Computed values

With rev-vdW-DF2, we obtain for the SiCl₂SiCl₃–Cl bond-breaking step Si₂Cl₆* → SiCl₂SiCl₃* + Cl* on Si-terminated CoSi₂(111) with 1.3 iPr-amd nm⁻² preadsorbed (1.49 nm² cell, iPr-amd: N,N'-diisopropylacetamidinate) a Si-Cl distance in the transition state (breaking bond) of 2.11 Å, a magnitude of the transition state's imaginary frequency (rigid slab) of 88 cm-1, a net Bader charge on the adsorbate in the transition state of -0.42 e and a zero-point correction to the forward barrier of -0.03 eV.
With rev-vdW-DF2, we obtain for SiH₃Cl* → SiH₃* + Cl* on the Si-terminated tetragonal WSi₂(112) surface with 9.6 CO/nm² preadsorbed (surface cell area 1.24 nm²) (remark: the layer has a lower arrangement that the search missed; the surface itself rearranges; counts from the reactant's rearranged layer; the top may be too high, as its layer is in a higher form than the reactant's; the search may have missed a lower arrangement of the layer; may include a further rebuilding of the surface; the layer is metastable) a Si-Cl distance in the transition state (breaking bond) of 2.37 Å, a magnitude of the transition state's imaginary frequency (rigid slab) of 221 cm-1, a net Bader charge on the adsorbate in the transition state of -0.18 e and a zero-point correction to the forward barrier of -0.04 eV.
With rev-vdW-DF2, we obtain for the elementary step Si₂Cl₆* → SiCl₂SiCl₃* + Cl* on CoSi(100) (Co/Si termination) precovered with 1.9 cyclopentadienyl (Cp) per nm² (surface cell area 1.56 nm²) a Si-Cl distance in the transition state (breaking bond) of 2.87 Å, a magnitude of the transition state's imaginary frequency (rigid slab) of 82 cm-1, a net Bader charge on the adsorbate in the transition state of -0.79 e and a zero-point correction to the forward barrier of -0.01 eV.
Calculations on the decomposition of SiH₃Cl* to SiH₃* + Cl* over Ni/Si-terminated NiSi(111) in the presence of coadsorbed PF₃ (2.6 nm⁻²) (surface cell area 1.16 nm²) with rev-vdW-DF2 yield a Si-Cl distance in the transition state (breaking bond) of 2.29 Å, a magnitude of the transition state's imaginary frequency (rigid slab) of 201 cm-1, a net Bader charge on the adsorbate in the transition state of -0.16 e and a zero-point correction to the forward barrier of -0.03 eV.
With rev-vdW-DF2, we obtain for Cl loss from SiCl₄* to give SiCl₃* and Cl* on the Si-terminated (101̄2) facet of NbSi₂ already carrying 16.3 F adatoms per nm² (surface cell area 1.53 nm²) (remark: the layer has a lower arrangement that the search missed; the barrier may be too high, as the path starts above the reactants' lowest state; the surface itself rearranges; counts from the reactant's rearranged layer; the top may be too high, as its layer is in a higher form than the reactant's; may include a further rebuilding of the surface) a Si-Cl distance in the transition state (breaking bond) of 2.42 Å, a magnitude of the transition state's imaginary frequency (rigid slab) of 68 cm-1, a net Bader charge on the adsorbate in the transition state of -0.24 e and a zero-point correction to the forward barrier of -0.01 eV.
With rev-vdW-DF2, we obtain for the reaction SiCl* → Cl* + Si* on Si-terminated NiSi2(111) precovered with 15.6 Si per nm² (surface cell area 1.15 nm²) (remark: the barrier may be too high, as the path starts above the reactants' lowest state) a Si-Cl distance in the transition state (breaking bond) of 2.68 Å, a magnitude of the transition state's imaginary frequency (rigid slab) of 127 cm-1, a net Bader charge on the adsorbate in the transition state of -0.25 e and a zero-point correction to the forward barrier of -0.03 eV.
Calculations on Cl transfer to the surface (Si₂Cl₆* → SiCl₂SiCl₃* + Cl*) on the Si-terminated C54-TiSi₂(111) slab with a preadsorbed Si adlayer of 8.8 atoms nm⁻² (surface cell area 1.36 nm²) with rev-vdW-DF2 (remark: DFT didn't follow the whole path) yield a Si-Cl distance in the transition state (breaking bond) of 2.19 Å, a magnitude of the transition state's imaginary frequency (rigid slab) of 36 cm-1, a net Bader charge on the adsorbate in the transition state of -0.42 e and a zero-point correction to the forward barrier of -0.02 eV.